Calculations on Na2LiLu3S6 (sodium lithium lutetium sulfide) (space group C2/m) with r²SCAN yield a relative permittivity εr (electronic contribution, averaged over directions) of 4.987 and a long-wavelength refractive index n∞ averaged over polarisation directions of 2.233.
Calculations on CaGa2Se4 (calcium gallium selenide) (space group Cccm) with r²SCAN yield a relative permittivity εr (electronic contribution, averaged over directions) of 6.208 and a long-wavelength refractive index n∞ averaged over polarisation directions of 2.492.